(100) face of silicon, 2×1 reconstructed and covered with one hydrogen per dimer atom, after 3.4 hydrogen atoms per square nanometer are swapped for bromine, recoil ejection of Br from the surface, 1.18 nm² slab at 0 K, outermost Br launched along the outward normal, 1 bond to substrate Si by r²SCAN molecular dynamics (remark: not checked against measurements) -> estimated residual outward kinetic energy of Br after escape, for a recoil energy of 5.018 eV 0.17 eV, estimated residual outward kinetic energy of Br after escape, for a recoil energy of 5.409 eV 0.70 eV